* the reaction NiCp2(g) + CH3CH(CH3)OH(g) → Ni(s) + 2 CpH(g) + CH3C(CH3)O(g): ωB97M-V with measured sublimation enthalpies (remark: this method missed its lab check) change in enthalpy on reaction, ΔH, at 298 K -0.17 eV
* reaction WH2Cp2(g) + 10 HCOOH(g) → W(s) + 20 CO(g) + 16 H2(g): ωB97M-V with measured sublimation enthalpies (remark: this method missed its lab check) change in enthalpy on reaction, ΔH, at 298 K 14.26 eV
* reaction Ru(cod)(CO)3(g) + 9/16 chd(g) → Ru(s) + 0.9062 cod(g) + 15/16 C6H6(g) + 3/2 CO2(g), chd: 1,3-cyclohexadiene, cod: 1,5-cyclooctadiene: ωB97M-V with measured sublimation enthalpies (remark: this method missed its lab check) change in enthalpy on reaction, ΔH, at 298 K -1.63 eV
* the reaction TiCpCl3(g) + 7/2 SiH3CH3(g) → TiSi2(s) + 17/6 CH3CCH(g) + 3/2 SiCl2(g) + 22/3 H2(g): ωB97M(2) with measured sublimation enthalpies and rev-vdW-DF2's formation energy of the solid (remark: the same calculation in ωB97M-V missed its lab check) change in enthalpy on reaction, ΔH, at 298 K 8.67 eV